First-principles data

With PET-OMat-S (machine-learned potential), we obtain for AgBa₂As (R3m, no. 160) a shear modulus (Hill average) of 9.88 GPa, a Young's modulus (Hill average) of 25.34 GPa, an elastic constant C11 of 38.13 GPa, an elastic constant C12 of 16.92 GPa, an elastic constant C13 of 11.08 GPa and an elastic constant C33 of 25.54 GPa.
Calculations on ZnSr₂Mg (P4/mmm, no. 123) with MACE-MPA-0 (machine-learned potential) yield a shear modulus (Hill average) of 16.93 GPa, a Young's modulus (Hill average) of 41.34 GPa, an elastic constant C11 of 41.98 GPa, an elastic constant C12 of 13.03 GPa, an elastic constant C13 of 18.08 GPa and an elastic constant C33 of 40.00 GPa.
With PET-OMAD-S (machine-learned potential), we obtain for BiAgSTe (R3m, no. 160) a shear modulus (Hill average) of 24.63 GPa, a Young's modulus (Hill average) of 64.66 GPa, an elastic constant C11 of 93.25 GPa, an elastic constant C12 of 44.92 GPa, an elastic constant C13 of 41.06 GPa and an elastic constant C33 of 79.83 GPa.
Calculations on TlLi₂As (Fm3̄m, no. 225) with MACE-MPA-0 (machine-learned potential) yield a shear modulus (Hill average) of 13.82 GPa, a Young's modulus (Hill average) of 37.24 GPa, an elastic constant C11 of 61.39 GPa, an elastic constant C12 of 30.26 GPa, an elastic constant C44 of 12.77 GPa and a Poisson's ratio (Hill average) of 0.347.
Calculations on Ir₅Sr (P6/mmm, no. 191) with PET-OMat-S (machine-learned potential) yield a shear modulus (Hill average) of 62.29 GPa, a Young's modulus (Hill average) of 167.6 GPa, an elastic constant C11 of 231.8 GPa, an elastic constant C12 of 113.6 GPa, an elastic constant C13 of 159.6 GPa and an elastic constant C33 of 380.2 GPa.
Calculations on Al₃GaB₂P₆ (P3m1, no. 156) with PET-OMAD-S (machine-learned potential) yield a shear modulus (Hill average) of 52.65 GPa, a Young's modulus (Hill average) of 133.9 GPa, an elastic constant C11 of 164.4 GPa, an elastic constant C12 of 60.31 GPa, an elastic constant C13 of 53.42 GPa and an elastic constant C33 of 222.4 GPa.
Calculations on AlGa₄As₅ (R3m, no. 160) with PET-MAD-S 1.6+D3(BJ) (machine-learned potential) yield a shear modulus (Hill average) of 40.89 GPa, a Young's modulus (Hill average) of 101.9 GPa, a Poisson's ratio (Hill average) of 0.246, a Vickers hardness (empirical estimate) of 6.174 GPa, a longitudinal speed of sound in a polycrystal of 4.913 km/s and a transverse speed of sound in a polycrystal of 2.851 km/s.
Calculations on ZrTa₂AsP₂ (Amm2, no. 38) with PET-MAD-S 1.6 (machine-learned potential) yield a shear modulus (Hill average) of 107.1 GPa, a Young's modulus (Hill average) of 261.6 GPa, a Poisson's ratio (Hill average) of 0.221, a longitudinal speed of sound in a polycrystal of 5.610 km/s, a transverse speed of sound in a polycrystal of 3.357 km/s and an elastic Debye temperature of 428.6 K.